Computed values

Ti₅Si₃C (P6₃/mcm, #193), (0001) facet; PBEsol; surface energy per unit area 2.41 J m⁻²
calcite-type FeBO₃, (10-14) facet; r²SCAN+U+rVV10; surface energy per unit area 1.07 J m⁻²
Zr5As2Te4 (R-3m), (0001) surface; vdW-DF3-opt2; surface energy per unit area 0.20 J m⁻²
Sc₅ZrN₄ (C2/m, #12), (11-2) facet; r²SCAN+rVV10; surface energy per unit area 1.55 J m⁻²
Pd₇InGe₂ (I4/mmm, #139), (118) facet; r²SCAN; surface energy per unit area 1.32 J m⁻²
In₂Se₅ (C2, #5), (10-1) facet; r²SCAN+rVV10; surface energy per unit area 0.18 J m⁻²
TlAs (P4/nmm, #129), (102) facet; r²SCAN+rVV10; surface energy per unit area 0.27 J m⁻²
Ag₃GeTe₄ (I-42m, #121), (112) facet; r²SCAN+rVV10; surface energy per unit area 0.46 J m⁻²
CaPd2Cu (I4/mmm), (101) surface; r²SCAN; surface energy per unit area 1.01 J m⁻²
Te₁₇Se₁₂ (P1, #1), (100) facet; r²SCAN+rVV10 (remark: may be polar); surface energy per unit area 0.26 J m⁻²
AcGaO₃ (Pm-3m, #221), (110) facet; r²SCAN; surface energy per unit area 1.41 J m⁻²
Nb2C (P-3m1), (01-12) surface; r²SCAN+rVV10; surface energy per unit area 3.00 J m⁻²
Au₂SnTeS₂ (Imm2, #44), (130) facet; r²SCAN+rVV10 (remark: perhaps lowered by a distortion); surface energy per unit area 0.30 J m⁻²
Sc₂Al₃ (Fdd2, #43), (110) facet; r²SCAN+rVV10; surface energy per unit area 1.61 J m⁻²
Sr₃Al₂P₄ (C2/c, #15), (100) facet; r²SCAN+rVV10; surface energy per unit area 0.80 J m⁻²
Cu2MoO4 (Fddd), (110) surface; r²SCAN; surface energy per unit area 0.30 J m⁻²
hcp Tl, (10-11) facet; r²SCAN+rVV10; surface energy per unit area 0.52 J m⁻²; vs observed: Tl (phase not stated): mean surface energy 0.562 J/m² (525 to 559 K)
FeCo10B3 (Fm-3m), (110) surface; r²SCAN; surface energy per unit area 2.58 J m⁻²
TiSn₄O₁₀ (P-42₁m, #113), (201) facet; r²SCAN; surface energy per unit area 1.45 J m⁻²
Sr₇Au₅ (C2/m, #12), (001) facet; r²SCAN; surface energy per unit area 0.33 J m⁻²
Zr₄BeN₂ (Cmcm, #63), (001) facet; r²SCAN; surface energy per unit area 2.31 J m⁻²
η2-CuAl, (40-1) facet; r²SCAN+rVV10; surface energy per unit area 1.69 J m⁻²
Zn₃TeS₂ (I-4m2, #119), (116) facet; r²SCAN+rVV10; surface energy per unit area 0.49 J m⁻²
Tl₈Ti₈W₇SeO₄₀F₈ (C2, #5), (111) facet; r²SCAN; surface energy per unit area 0.62 J m⁻²